- KTeF$_{5}$ (potassium pentafluorotellurate) (space group Pbcm): r2SCAN+rVV10 bulk modulus 18 GPa
- K$_{3}$Ca$_{2}$Cl$_{7}$ (space group I4/mmm): HSE06 theoretical direct gap E$_{g}$^dir 6.31 eV
- SrLa2Sc2O7 (space group I4/mmm): an estimate of Ce³⁺'s light (r2SCAN+U ΔSCF and a learned potential's force constants) Ce(III) luminescence Stokes shift (est.) 0.71 eV, estimated PL linewidth of each Ce(III) doublet component at T = 300 K 339 meV
- La3VO6 (space group Cmc21): r2SCAN bulk modulus 119 GPa
- xenotime-type dysprosium arsenate: r2SCAN formation energy from the elements -2.65 eV atom⁻¹
- rock-salt scandium monocarbide: r2SCAN formation energy from the elements -0.25 eV atom⁻¹
- Y$_{2}$HgTe (space group Cmcm): r2SCAN+rVV10 formation energy from the elements -1.11 eV atom⁻¹
- CuMg$_{2}$GaSe$_{4}$ (space group I-4): r2SCAN bulk modulus 58 GPa
- Mg2CdZnS4 (space group Pmn21): r2SCAN electronic part of the relative permittivity at the r²SCAN level 4.50
- Sr$_{2}$IrAl (space group R3m): r2SCAN volumetric mass density 4.93 g/cm³, energy relative to competing phases 25 meV per atom, energy of cohesion 4.07 eV atom⁻¹, D(E$_{F}$) 0.61 per eV per atom
- Ga18O19(AsO4)5(NO3) (space group P1): HSEsol theoretical band gap in the presence of spin-orbit coupling 4.19 eV, volumetric mass density 5.28 g/cm³, energy relative to competing phases 36 meV per atom
- Na2ReO3 (space group P63/mcm): r2SCAN+rVV10 self-trapped electron level depth 1.46 eV, self-trapping energy E$_{ST}$ for electrons 0.32 eV, depth of the self-trapped electron level on Re 1.46 eV
- YZr$_{2}$N$_{3}$ (space group I4/mmm), single lanthanum impurity atom: r2SCAN La solution enthalpy -1.11 eV, La dissolution enthalpy under solute-saturated conditions 0.55 eV, volume change per La solute atom 11.4 Å^3
- AgCuIn2Sn2S8 (space group C2221): r2SCAN+rVV10 bulk modulus 78 GPa
- Sr$_{2}$Al$_{2}$O$_{5}$ (space group Ima2), Be$_{Al}$ center: r2SCAN, against HSE06's band edges donor ionization energy 4.39 eV
- (10-11)-oriented Sm$_{2}$RhGe$_{3}$ surface (space group P6/mmm): r2SCAN surface energy per unit area 1.27 J m⁻²